Ta₂NbIr [Fm3̄m], (110) surface, 6.8 Å thick film by PBEsol => vacuum work function 4.63 eV
HfTiNbN₃ [Imm2], (010) surface, 4.4 Å thick film by PBEsol => vacuum work function 2.84 eV
NbO [Pm3̄m], (110) surface, 6.9 Å thick film by LDA => vacuum work function 2.80 eV
ordered W₀.₅Mo₀.₅Te₂, Te-site As (next to 2 Mo and 1 W) in a sheet, substituted fraction x = 1/24 by PBEsol (remark: doubtful) => vacuum work function 4.84 eV
β-Sn3N4 [P63/m], (0001) surface, 5.2 Å film by PBE+D3 => vacuum work function 5.67 eV
MoGeO₄ [Cmmm], (010) surface, 13.4 Å thick film by AM05 (remark: not the ground state; doubtful) => vacuum work function 5.08 eV
D023-ZrGa3 [I4/mmm], (100) surface, 10.0 Å film by r2SCAN => vacuum work function 4.10 eV
Fe₄Ni, (001) surface slab, thickness ≈ 7 Å by PBEsol => vacuum work function 3.93 eV
FeB-type YNi [Pnma], (010) surface, 4.1 Å film by PBEsol (remark: doubtful) => vacuum work function 3.22 eV
Zr₂TiC₃ [Immm], (001) surface, 4.9 Å thick film by PBEsol => vacuum work function 3.39 eV
Si₂CGe [P4̄m2], (100) surface, 12.2 Å thick film by PBEsol (remark: doubtful) => vacuum work function 4.44 eV
MgPb [Pmma], (001) surface, 21.4 Å thick film by PBEsol => vacuum work function 3.89 eV
Ti4CN3 [C2/m], (010) surface, 4.5 Å film by PBEsol => vacuum work function 3.59 eV
TiNbO₄ [Cmmm], (010) surface, 13.7 Å thick film by PBE => vacuum work function 4.42 eV
TaNiSi [F4̄3m], (110) surface, 4.0 Å thick film by WC => vacuum work function 4.29 eV
PdAl2 [Fm-3m], (111) surface, 6.9 Å film by PBE => vacuum work function 4.21 eV